orthorhombic Rb2ZrBr3Cl3 in Fmm2, #42 by SevenNet-0 (machine-learned potential) (remark: doubtful: the cell and its end members may not have kept one structure) → formation energy referenced to the Fm-3m phases of Rb2ZrBr6 and Rb2ZrCl6 -0.560 meV per atom